Computed values

formula	space group	system	theory	remark	result
Cd3Hg2Te5	Imm2	(100) surface, 9.2 Å film	r2SCAN+D3(BJ)	-	ionization potential (IP) 5.36 eV
YHf2Rh3	P4/mmm	(110) surface, 9.1 Å film	DFT (r2SCAN)	-	DOS within ~0.2 eV of E_F 0.575 states/eV per atom
pseudobrookite magnesium dititanate	-	Mg-site Te (TeMg), site fraction 1/6	DFT (PBEsol)	doubtful	energy of substitution 7.28 eV
Li₂CdTl	#216	(110) slab, film thickness 7.1 Å	r2SCAN+D4	-	DOS within ~0.2 eV of E_F 0.369 states/eV per atom